Computed values

| Crystal | Space group | Method | Result |
|---|---|---|---|
| V2WO8 | Cm | r²SCAN+rVV10 | maximum acousto-optic figure of merit M<sub>2</sub> for longitudinal waves 68.90 10⁻¹⁵ s³/kg; max. Brillouin FOM (n⁷p²/ρv) 1286.6 10⁻⁹ m² s/kg; mean refractive index change per unit pressure 18.38 10⁻³ per GPa; stress-optical constant C<sub>max</sub> 25.46 per TPa |
| MoO<sub>9</sub>Te<sub>3</sub> | P31c, no. 159 | r²SCAN+rVV10 | maximum acousto-optic figure of merit M<sub>2</sub> for longitudinal waves 105.70 10⁻¹⁵ s³/kg; max. Brillouin FOM (n⁷p²/ρv) 987.7 10⁻⁹ m² s/kg; mean refractive index change per unit pressure 34.17 10⁻³ per GPa; stress-optical constant C<sub>max</sub> 17.91 per TPa |
| sodium pentasulfide (Na<sub>2</sub>S<sub>5</sub>) | Pnma, no. 62 | r²SCAN+rVV10 | maximum acousto-optic figure of merit M<sub>2</sub> for longitudinal waves 80.99 10⁻¹⁵ s³/kg; max. Brillouin FOM (n⁷p²/ρv) 1777.4 10⁻⁹ m² s/kg; mean refractive index change per unit pressure 48.22 10⁻³ per GPa; stress-optical constant C<sub>max</sub> 46.2 per TPa |
| BiNa<sub>3</sub>Se<sub>3</sub> | Pnma, no. 62 | r²SCAN+rVV10 | maximum acousto-optic figure of merit M<sub>2</sub> for longitudinal waves 737.93 10⁻¹⁵ s³/kg; max. Brillouin FOM (n⁷p²/ρv) 1329 10⁻⁹ m² s/kg; mean refractive index change per unit pressure 74.28 10⁻³ per GPa; stress-optical constant C<sub>max</sub> 97.62 per TPa |
| CsInO<sub>2</sub> | Pnma, no. 62 | r2SCAN | maximum acousto-optic figure of merit M<sub>2</sub> for longitudinal waves 5.21 10⁻¹⁵ s³/kg; max. Brillouin FOM (n⁷p²/ρv) 106.6 10⁻⁹ m² s/kg |
| holmium orthovanadate (HoVO<sub>4</sub>) | I4<sub>1</sub>/amd, no. 141 | r²SCAN+rVV10 | maximum acousto-optic figure of merit M<sub>2</sub> for longitudinal waves 2.44 10⁻¹⁵ s³/kg; max. Brillouin FOM (n⁷p²/ρv) 149 10⁻⁹ m² s/kg; mean refractive index change per unit pressure 2.63 10⁻³ per GPa; stress-optical constant C<sub>max</sub> 14.49 per TPa |
| AuH<sub>3</sub>K | P4/mbm, no. 127 | r²SCAN+rVV10 | maximum acousto-optic figure of merit M<sub>2</sub> for longitudinal waves 8016.33 10⁻¹⁵ s³/kg; max. Brillouin FOM (n⁷p²/ρv) 23264.9 10⁻⁹ m² s/kg; mean refractive index change per unit pressure 202.91 10⁻³ per GPa; stress-optical constant C<sub>max</sub> 384.6 per TPa |